Computed values

Compound  Symmetry  Case  Method  Result
WN2  P63/mmc, #194  (11-20) face, thickness t = 7.3 Å  GGA-PBE  ⟨dNN⟩ 1.589 Å; extent of the slab's atomic coordinates along the surface normal 5.813 Å; smallest interatomic separation 1.330 Å
ordered Ga0.6Al0.4P  R3m, #160  (11-20) face, thickness t = 5.8 Å  GGA-PBE  ⟨dNN⟩ 2.359 Å; extent of the slab's atomic coordinates along the surface normal 4.314 Å; smallest interatomic separation 2.339 Å
WTe2  Pmn21  sheet, 2 layers  PBE+D3(BJ)  ⟨dNN⟩ 2.742 Å; thickness between the outermost atoms 10.99 Å; average interlayer spacing 6.823 Å
RuCoAl2  P21, #4  (001) face, thickness t = 9.3 Å  DFT-LDA  ⟨dNN⟩ 2.395 Å; extent of the slab's atomic coordinates along the surface normal 7.704 Å; smallest interatomic separation 2.344 Å
HfNbC2  Pmmn, #59  (010) face, thickness t = 6.9 Å  GGA-PBE  ⟨dNN⟩ 2.210 Å; extent of the slab's atomic coordinates along the surface normal 4.633 Å; smallest interatomic separation 2.102 Å
Bi2In2As3Br3  Cm, #8  two-dimensional structure, 1L nanosheet  PBE+D3(BJ)  ⟨dNN⟩ 2.730 Å; thickness between the outermost atoms 7.400 Å; cell length a 4.115 Å; b lattice parameter 6.891 Å
ordered Sc0.5In0.5N  R-3m, #166  (11-20) face, thickness t = 4.9 Å  GGA-PBEsol  ⟨dNN⟩ 2.187 Å; extent of the slab's atomic coordinates along the surface normal 3.282 Å; smallest interatomic separation 2.088 Å
NaZnP  P4/nmm, #129  (100) face, thickness t = 10.0 Å  GGA-PBEsol  ⟨dNN⟩ 2.584 Å; extent of the slab's atomic coordinates along the surface normal 8.163 Å; smallest interatomic separation 2.301 Å
Al5PAs3Sb  R3m  (11-20) surface, 4.0 Å film  r²SCAN  ⟨dNN⟩ 2.385 Å; extent of the slab's atomic coordinates along the surface normal 3.026 Å; smallest interatomic separation 2.288 Å
VMoO5  P4/n, #85  two-dimensional structure, 2 monolayers  r2SCAN+D3(BJ)  ⟨dNN⟩ 1.710 Å; thickness between the outermost atoms 10.48 Å; average interlayer spacing 4.346 Å
thortveitite-type Mg2As2O7  C2/m, #12  (110) face, thickness t = 10.3 Å  GGA-PBE  ⟨dNN⟩ 1.776 Å; extent of the slab's atomic coordinates along the surface normal 9.627 Å; smallest interatomic separation 1.700 Å
CoRu  P4/mmm, #123  (110) face, thickness t = 10.8 Å  GGA-PBEsol  ⟨dNN⟩ 2.470 Å; extent of the slab's atomic coordinates along the surface normal 8.998 Å; smallest interatomic separation 2.416 Å
IrWO5  Amm2, #38  (010) face, thickness t = 7.8 Å  GGA-PBEsol  ⟨dNN⟩ 1.869 Å; extent of the slab's atomic coordinates along the surface normal 8.403 Å; smallest interatomic separation 1.802 Å
WC-type WN  -  (11-20) face, thickness t = 7.2 Å  GGA-PBE  ⟨dNN⟩ 2.142 Å; extent of the slab's atomic coordinates along the surface normal 5.604 Å; smallest interatomic separation 2.104 Å
HfZr  P-6m2  (11-20) surface, 7.9 Å film  GGA-PBEsol  ⟨dNN⟩ 2.992 Å; extent of the slab's atomic coordinates along the surface normal 6.085 Å; smallest interatomic separation 2.972 Å
InGa2AlSb4  P3m1, #156  (11-20) face, thickness t = 8.8 Å  GGA-PBEsol  ⟨dNN⟩ 2.659 Å; extent of the slab's atomic coordinates along the surface normal 7.597 Å; smallest interatomic separation 2.607 Å
Ni2GeSi  P21  (100) surface, 9.2 Å film  GGA-PBEsol  ⟨dNN⟩ 2.329 Å; extent of the slab's atomic coordinates along the surface normal 8.056 Å; smallest interatomic separation 2.242 Å
AlN  Fm-3m  (110) surface, 10.0 Å film  GGA-PBEsol  ⟨dNN⟩ 1.965 Å; extent of the slab's atomic coordinates along the surface normal 8.501 Å; smallest interatomic separation 1.928 Å
GaAlO3  R-3, #148  (10-11) face, thickness t = 16.1 Å  GGA-PBEsol  ⟨dNN⟩ 1.849 Å; extent of the slab's atomic coordinates along the surface normal 15.90 Å; smallest interatomic separation 1.752 Å
Mo  -  (110) face, thickness t = 13.4 Å  GGA-PBE  ⟨dNN⟩ 2.680 Å; extent of the slab's atomic coordinates along the surface normal 10.99 Å; smallest interatomic separation 2.651 Å
MoSeTe  P21/m  sheet, 3 layers  PBE+D3(BJ)  ⟨dNN⟩ 2.604 Å; thickness between the outermost atoms 16.83 Å; average interlayer spacing 6.552 Å
ordered Ga0.75Al0.25As  Cm, #8  (010) face, thickness t = 4.0 Å  DFT-LDA  ⟨dNN⟩ 2.382 Å; extent of the slab's atomic coordinates along the surface normal 2.479 Å; smallest interatomic separation 2.377 Å
RuPd2NiGe2  P-4m2, #115  (001) face, thickness t = 19.5 Å  GGA-PBE  ⟨dNN⟩ 2.482 Å; extent of the slab's atomic coordinates along the surface normal 17.29 Å; smallest interatomic separation 2.446 Å
Bi3SbTe6  Cm, #8  two-dimensional structure, 1L nanosheet  r2SCAN+D3(BJ)  ⟨dNN⟩ 3.050 Å; thickness between the outermost atoms 7.524 Å; cell length a 4.341 Å; b lattice parameter 7.536 Å
In2GaAs3  I-4m2, #119  (100) face, thickness t = 6.3 Å  GGA-PBEsol  ⟨dNN⟩ 2.552 Å; extent of the slab's atomic coordinates along the surface normal 4.820 Å; smallest interatomic separation 2.457 Å
CeNi2SiGe  I4mm  (100) surface, 4.1 Å film  GGA-PBE  ⟨dNN⟩ 2.371 Å; extent of the slab's atomic coordinates along the surface normal 3.084 Å; smallest interatomic separation 2.288 Å
ordered TiSi0.5Ge0.5  P21/m, #11  (010) face, thickness t = 3.6 Å  GGA-PBEsol  ⟨dNN⟩ 2.521 Å; extent of the slab's atomic coordinates along the surface normal 2.702 Å; smallest interatomic separation 2.385 Å
KLaAl8  C2/m, #12  (010) face, thickness t = 4.4 Å  GGA-PBE  ⟨dNN⟩ 2.799 Å; extent of the slab's atomic coordinates along the surface normal 3.570 Å; smallest interatomic separation 2.623 Å
RhTaO4  I41md, #109  (110) face, thickness t = 9.5 Å  r²SCAN  ⟨dNN⟩ 1.922 Å; extent of the slab's atomic coordinates along the surface normal 9.094 Å; smallest interatomic separation 1.852 Å
Hf2SSe2Te  Cm, #8  two-dimensional structure, 2 monolayers  PBE+D3(BJ)  ⟨dNN⟩ 2.638 Å; thickness between the outermost atoms 9.804 Å; average interlayer spacing 6.302 Å
RuPdZnPb  P4mm, #99  (110) face, thickness t = 4.6 Å  GGA-PBEsol  ⟨dNN⟩ 2.564 Å; extent of the slab's atomic coordinates along the surface normal 3.784 Å; smallest interatomic separation 2.461 Å
Li2NbBiO6  R-3, #148  (11-20) face, thickness t = 10.5 Å  GGA-PBE  ⟨dNN⟩ 1.958 Å; extent of the slab's atomic coordinates along the surface normal 9.797 Å; smallest interatomic separation 1.777 Å